First-principles data

atomic N adsorbed on bare Rh(111), coverage 1.01 per nm² by r2SCAN+rVV10 => surface distortion energy 0.24 eV, interaction energy of adsorbate and substrate frozen in their adsorbed geometries -5.59 eV, nonlocal dispersion contribution to the adsorption energy -0.12 eV, zero-point vibrational energy difference upon adsorption 0.09 eV, ω_max of the adsorbate (harmonic) 533 cm^-1
isolated neutral He–Nb diatomic system, lowest electronic state found, relative to the separate atoms by scalar-relativistic MP2 (remark: not checked against measurements) => interaction energy at a separation of 0.3 Å 744.4 eV, interaction energy at a separation of 0.35 Å 534.4 eV, interaction energy at a separation of 0.4 Å 389.1 eV, interaction energy at a separation of 0.45 Å 286.1 eV, interaction energy at a separation of 0.5 Å 212.8 eV, interaction energy at a separation of 0.6 Å 122.2 eV
amorphous In-Ga-Zn-O (In:Ga:Zn = 3:1:2), Zn atom (bonded to 4 O at 1.93 to 2.00 Å), defect-free, quenched sample 1 by r2SCAN with semicore states (remark: such values missed their lab check; a learned potential made the glass) => ⁶⁷Zn C_Q 22.8 MHz
gas-phase dissociation ZrMeF2 → ZrMeF + F by r2SCAN-D4//ωB97X-D3(BJ) (remark: not checked against measurements; a ground state's spin is unsure) => bond strength (BDE, 0 K) 6.92 eV
gaseous CoH2⁺, triplet, rearranged, cation of: cobalt dihydride by ωB97X-D3(BJ) => Co-H distance (min.) 1.813 angstrom, θ_H-Co-H 25 degrees
single Sn atom on freestanding 1T-ZrS2 monolayer with one S vacancy in the top S layer, where it lands from below by r2SCAN+rVV10 (remark: this method missed its lab check) => out-of-plane position relative to the sheet center plane -3.16 angstrom
gas-phase reaction YCp2Br → YCp2 + Br by PBE0-D3(BJ) (remark: not checked against measurements) => bond dissociation enthalpy (BDE) at 298 K 469.6 kJ mol⁻¹, ΔS(298 K, 1 bar) for the reaction 152 J/(mol K)
zinc-blende gallium arsenide in F-43m, sodium incorporated on the gallium sublattice (Na_Ga), charge -2, no free-carrier scattering by PBEsol (partly with r2SCAN force constants) + T-matrix and Boltzmann transport (remark: the same calculation in r2SCAN missed its lab check on dopants that give free carriers; the defect's scattering is probably a little low; rough, as an atom is too loosely held to be harmonic) => defect concentration n_d that lowers κ_L by 10% at 300 K 2.7e+18 cm^-3, defect concentration n_d that lowers κ_L by 50% at 300 K 6.7e+19 cm^-3
gaseous Te(OMe)⁺, triplet, cation of: methoxotellurium by ωB97X-D3(BJ) => zero-point energy 1.128 eV, harmonic frequency of the softest vibrational mode 87 cm^-1, harmonic wavenumber of the highest-frequency mode 3216 cm^-1
amorphous InGaZnO4 of low density (5.24 g/cm³), Zn atom (bonded to 3 O; to 4 O without the defect; 2.60 Å from the defect) at an O vacancy holding one H (charge +1; as H on metal; the missing O was bonded to 2 Ga and 2 Zn; nearest metals Ga at 1.8 Å, Ga at 1.9 Å, Zn at 2.6 Å, Zn at 3.3 Å and Zn at 3.6 Å) by LAK on r2SCAN geometries (remark: such values missed their lab check; a learned potential made the glass) => ⁶⁷Zn C_Q 55.9 MHz
C in Fd-3m, In on C's site next to a vacancy of C, in the lowest form on its migration path by DD-r2SCAN (remark: the same calculation in r2SCAN missed its lab check) => lowest of the three principal elastic dipole components, charge +1, Fermi level pinned to the VBM (positive = lattice dilation) 2.4 eV, intermediate principal value of the elastic dipole tensor (positive = expansive) for charge state +1, Fermi level at the VBM 38.7 eV, largest elastic dipole eigenvalue at charge +1, Fermi energy at the valence-band maximum (positive if the lattice expands) 38.7 eV
SiBr2Cl2 on Si-terminated tetragonal MoSi2(112) by rev-vdW-DF2 => intra-adsorbate Cl–Si bond length 2.04 angstrom, longest Si-Br bond length in the adsorbate 2.22 angstrom
reaction in water in which HO2⁻ oxidizes the Ge-H bond of Ge(SiH3)F2-H (a molecular model of SiGe), 3 further explicit waters, etchant at 1 mol/L, an alternative to the lowest path found, multistep oxidation by r2SCAN-D4/SMD//B3LYP-D4 (remark: this method missed its lab check; ωB97M-V's barriers for Ge and SiGe are far above those from measured etch rates) => ΔG‡(25 °C, largest rise from reactants or any earlier minimum) 66.7 kJ mol⁻¹
amorphous In-Ga-Zn-O (In:Ga:Zn = 4:2:3), H atom (of a hydroxyl; nearest O at 0.984 and 1.78 Å; its O has In at 2.24 Å (which has 5 O), In at 2.26 Å (6 O), In at 2.32 Å (6 O)) at interstitial H (charge -1; as a hydroxyl; nearest metals In at 2.3 Å, Zn at 2.5 Å, In at 2.6 Å, Zn at 2.8 Å and In at 2.9 Å) by DFT (r2SCAN) (remark: such values missed their lab check, which had only other elements; a learned potential made the glass; metals trap two of the electrons, and in HSE06 such forms are almost never as stable as charge +1; includes a lasting rearrangement of the glass) => C_Q (e²qQ/h) of ²H 0.239 MHz, quadrupolar asymmetry 0.02
Mo(110) with adsorbed CH2C(O)CC(C)O by rev-vdW-DF2 => q_Bader(ads) -2.80 e, Δφ on adsorption at 1.12 nm² per adsorbate -0.08 eV, ω_max of the adsorbate (harmonic) 3071 cm^-1
vacant O site near the boundary between non-crystalline ZrO2 and non-crystalline Al2O3, 0.9 Å into the amorphous Al2O3 from interface 1, at a site bonded to 2 Al + 1 Zr by DFT (r2SCAN) (remark: one site in one model; a metastable level in HSE06; includes a wider rearrangement of the stack; not converged with the cell's size; the same calculation in HSE06 missed its lab check) => E(+1/0) − E_V, with E_V of amorphous ZrO2 3.02 eV